DFT results

PBE run on Mn₂AlNbS₆ (R3), on the lattice of Cd2AlNbS6 finished: avg. NN distance rNN = 2.433 Å, average distance from the Mn site to its first coordination shell = 2.628 Å
PBEsol run on InSbTe₃, atomically thin sheet, +3.2% biaxial strain in its plane finished: avg. NN distance rNN = 2.980 Å, z_max − z_min of the atomic positions = 6.806 Å, shortest Te–neighbor distance in the first coordination shell = 2.887 Å, largest Te–ligand distance in the first coordination shell = 3.157 Å
PBE+D3(BJ) run on tungsten diphosphide (I4/mmm), on the lattice of WAs2 finished: avg. NN distance rNN = 2.569 Å, average of the 4 shortest interatomic distances from the P site = 2.569 Å
rev-vdW-DF2 run on PtMoTe₄ (P6̄m2), +2% biaxial strain in the (0001) plane, other dimensions held finished: avg. NN distance rNN = 2.745 Å, shortest Pt–neighbor distance in the first coordination shell = 2.717 Å, largest Pt–ligand distance in the first coordination shell = 2.717 Å
PBEsol run on TiNbO₄ (I4̄m2), +4.5% uniaxial strain along [001], other dimensions held finished: avg. NN distance rNN = 2.004 Å, shortest Nb–neighbor distance in the first coordination shell = 2.001 Å, largest Nb–ligand distance in the first coordination shell = 2.030 Å
PBEsol run on RuPt₂NiGe₄ (Pm), -4.5% uniaxial strain along [010], other dimensions held finished: avg. NN distance rNN = 2.416 Å, shortest Ru–neighbor distance in the first coordination shell = 2.462 Å, largest Ru–ligand distance in the first coordination shell = 2.942 Å
PBE run on tin monocarbide (R3m), +1.5% biaxial strain in the (0001) plane, other dimensions held finished: avg. NN distance rNN = 2.216 Å, shortest C–neighbor distance in the first coordination shell = 2.213 Å, largest C–ligand distance in the first coordination shell = 2.228 Å
PBEsol run on PbCdS₂ (P3m1), on the lattice of PbCdSe2 finished: avg. NN distance rNN = 2.672 Å, average distance from the S site to its first coordination shell = 2.696 Å
PBEsol run on SnGe₉Si₂ (P3m1), +2.4% biaxial strain in the (0001) plane, other dimensions held finished: avg. NN distance rNN = 2.483 Å, shortest Ge–neighbor distance in the first coordination shell = 2.443 Å, largest Ge–ligand distance in the first coordination shell = 2.667 Å
PBE run on TiZr₃O₈ (Pmm2), on the lattice of HfZr3O8 finished: avg. NN distance rNN = 2.010 Å, average of the 4 shortest interatomic distances from the Ti site = 1.955 Å
PBE run on Ge₃C (P6₃mc), +2.25% biaxial strain in the (0001) plane, other dimensions held finished: avg. NN distance rNN = 2.167 Å, shortest C–neighbor distance in the first coordination shell = 2.018 Å, largest C–ligand distance in the first coordination shell = 2.238 Å
PBE run on HfNbCN (P4/mmm), on the lattice of TiNbCN finished: avg. NN distance rNN = 2.184 Å, average of the 6 shortest interatomic distances from the Hf site = 2.190 Å
PBEsol run on ZrNCl, sheet, -2.4% biaxial strain in its plane finished: avg. NN distance rNN = 2.262 Å, z_max − z_min of the atomic positions = 5.734 Å, shortest N–neighbor distance in the first coordination shell = 2.101 Å, largest N–ligand distance in the first coordination shell = 2.119 Å
PBEsol run on Ga₃AlAs₄ (P4̄m2) finished: avg. NN distance rNN = 2.454 Å, lattice constant a = 4.013 Å, lattice parameter c = 11.31 Å, average of the 4 shortest interatomic distances from the As site = 2.455 Å
PBE run on lanthanum lutetium oxide (P3m1), +1.6% uniaxial strain along [0001], other dimensions held (remark: doubtful) finished: avg. NN distance rNN = 2.286 Å, shortest O–neighbor distance in the first coordination shell = 2.155 Å
PBEsol run on SnGeSe₄, atomically thin sheet finished: avg. NN distance rNN = 2.591 Å, z_max − z_min of the atomic positions = 3.123 Å, lattice constant a = 3.686 Å, cell length b = 6.398 Å, average of the 3 shortest interatomic distances from the Se site = 2.632 Å
PBEsol run on ZnBiF₆ (R3̄), +2.4% uniaxial strain along [0001], other dimensions held finished: avg. NN distance rNN = 2.016 Å, shortest F–neighbor distance in the first coordination shell = 1.996 Å, largest F–ligand distance in the first coordination shell = 2.154 Å
r2SCAN run on TaNbC₂ (P3m1), on the lattice of TaNbN2 finished: avg. NN distance rNN = 2.208 Å, average of the 6 shortest interatomic distances from the C site = 2.211 Å
LDA run on PbGeTe₂ (C2/m), on the lattice of SnGeTe2 finished: avg. NN distance rNN = 2.971 Å, average of the 6 shortest interatomic distances from the Pb site = 3.137 Å
PBE run on WMoO₆, atomically thin sheet, +1.5% biaxial strain in its plane finished: avg. NN distance rNN = 1.813 Å, z_max − z_min of the atomic positions = 6.364 Å, shortest W–neighbor distance in the first coordination shell = 1.689 Å, largest W–ligand distance in the first coordination shell = 1.962 Å
r2SCAN run on melilite-type distrontium magnesium disilicate (P4̄2₁m), on the lattice of Sr2MgGe2O7 finished: avg. NN distance rNN = 1.829 Å, average of the 4 shortest interatomic distances from the Si site = 1.646 Å
PBEsol run on titanium(IV) sulfide (Fd3̄m), on the lattice of SnS2 finished: avg. NN distance rNN = 2.476 Å, average of the 6 shortest interatomic distances from the Ti site = 2.476 Å
PBE run on SnSi₃ (P3m1), on the lattice of GeSi3 finished: avg. NN distance rNN = 2.346 Å, average of the 4 shortest interatomic distances from the Sn site = 2.475 Å
PBEsol run on HfNbS₄, atomically thin sheet, +2.4% uniaxial strain along a shortest lattice vector, other dimensions held finished: avg. NN distance rNN = 2.483 Å, z_max − z_min of the atomic positions = 2.979 Å, shortest S–neighbor distance in the first coordination shell = 2.467 Å, largest S–ligand distance in the first coordination shell = 2.523 Å
PBE run on TaSi₃C₂Ge₂ (Pm), +1.6% uniaxial strain along [100], other dimensions held finished: avg. NN distance rNN = 2.064 Å, shortest C–neighbor distance in the first coordination shell = 1.827 Å, largest C–ligand distance in the first coordination shell = 1.894 Å
LDA run on PdAg (P6̄m2), on the lattice of AuAg finished: avg. NN distance rNN = 2.850 Å, average of the 12 shortest interatomic distances from the Pd site = 2.856 Å
r2SCAN run on LuPtSn (P6̄2m), +3% biaxial strain in the (0001) plane, other dimensions held finished: avg. NN distance rNN = 2.902 Å, shortest Lu–neighbor distance in the first coordination shell = 3.053 Å, largest Lu–ligand distance in the first coordination shell = 3.339 Å
r2SCAN run on TaSn₃Se₈, atomically thin sheet, +2% biaxial strain in its plane finished: avg. NN distance rNN = 2.662 Å, z_max − z_min of the atomic positions = 3.082 Å, shortest Sn–neighbor distance in the first coordination shell = 2.711 Å, largest Sn–ligand distance in the first coordination shell = 2.776 Å
PBEsol run on MnCoNi₂ (Pmm2), -4.5% biaxial strain in the (001) plane, other dimensions held finished: avg. NN distance rNN = 2.355 Å, shortest Ni–neighbor distance in the first coordination shell = 2.355 Å, largest Ni–ligand distance in the first coordination shell = 2.430 Å
PBEsol run on SnAl₇ (P4/mmm), on the lattice of GaAl7 finished: avg. NN distance rNN = 2.783 Å, average of the 12 shortest interatomic distances from the Sn site = 2.891 Å
PBEsol run on AuGaSeTe (R3m), +1% biaxial strain in the (0001) plane, other dimensions held finished: avg. NN distance rNN = 2.513 Å, shortest Te–neighbor distance in the first coordination shell = 2.743 Å
PBE run on tungstic oxide (Cmcm), +4.5% shear strain between [001] and [100] (remark: doubtful) finished: avg. NN distance rNN = 1.823 Å, shortest O–neighbor distance in the first coordination shell = 1.794 Å